{"formula": "UPd2Si2", "sg": "I4/mmm", "case": "(001)-plane biaxial strain: +3.6%", "xc": "DFT (PBEsol)", "(001) out-of-plane strain [%]": -3.770}